Simulation summary

compound, space group, case, functional, remark, result
theta-aluminum(III) oxide, -, "Si_Al, charge 0, spin 1/2, on the Al site with 4 O at a mean 1.77 Å, about C1 symmetry, nucleus: O with 1 Si at 1.75 Å and 3 Al at 1.99 to 2.07 Å, 1.75 Å from the atom with the most spin", PBEsol on HSE06 geometries, this charge is never the stable one, ¹⁷O isotropic hyperfine coupling constant -117 MHz; uniaxial hyperfine constant b of the oxygen-17 nucleus (A∥ = a + 2b) -8.62 MHz; oxygen-17 quadrupole coupling constant (QCC) -2.91 MHz; local spin population from Voronoi analysis 0.073 electrons
monoclinic hafnium(IV) oxide, P21/c, "Os_Hf, charge +1, spin 3/2, about C1 symmetry, nucleus: O with 3 Hf at 2.06 to 2.13 Å, 2.77 Å from the atom with the most spin", hybrid DFT (HSE06), -, ¹⁷O isotropic hyperfine coupling constant -4.38 MHz; uniaxial hyperfine constant b of the oxygen-17 nucleus (A∥ = a + 2b) -1.97 MHz; oxygen-17 quadrupole coupling constant (QCC) 1.77 MHz; asymmetry parameter η 0.34; local spin population from Voronoi analysis 0.034 electrons; net s-electron spin within the atom's projector augmented-wave sphere 0.002 electrons